Simulation summary

Within a mean-field microkinetic model on rev-vdW-DF2 (worse than guessing on published processes), thermal ALD of Mo3Si on Si-terminated Mo3Si(110) from Mo(PF3)6, then SiH3CH3 (doses: 10 Pa for 2 s then 100 Pa for 10 s, with 5 s purges) (remark: this model missed its lab check; saturation is unsure, as dense layers rebuild the surface; no growth of Mo3Si, with solid C favoured; that may be false, as this functional puts deposition too far uphill; not yet steady) is found to have a net areal density of Mo atoms added per cycle at 200 °C of 0.00 atoms/nm² and a net areal density of Si atoms added per cycle at 200 °C of 0.00 atoms/nm².

Within a mean-field microkinetic model on optB88-vdW//rev-vdW-DF2 (worse than guessing on published processes), Mo deposition on an Mo(321) substrate by thermal ALD with sequential exposures to MoCl4 and then H2 (doses: 10 Pa for 2 s then 100 Pa for 10 s, with 5 s purges) (remark: this model missed its lab check; depends on steps whose barriers are unknown; every site acts as a step edge in the model; no growth of Mo; that may be false, as this functional puts deposition too far uphill) is found to have a net areal density of Mo atoms added per cycle at 300 °C of 0.00 atoms/nm² and a net areal density of Mo atoms added per cycle at 400 °C of 0.012 atoms/nm².

thermal ALD of MoSi2 on Si-terminated tetragonal MoSi2(112) from MoF5, then SiH3CH3 (doses: 10 Pa for 2 s then 100 Pa for 10 s, with 5 s purges) was studied in a mean-field microkinetic model on optB88-vdW//rev-vdW-DF2 (worse than guessing on published processes) (remark: this model missed its lab check; growth from the precursor alone may be false; saturation is unsure, as dense layers rebuild the surface; self-limited growth, with solid C favoured; the amount may depend on the film's assumed reach; growth that counts as self-limited may still rise with the dose), where its net areal density of Mo atoms added per cycle at 400 °C equals 5.7 atoms/nm² and its net areal density of Si atoms added per cycle at 400 °C equals 11 atoms/nm².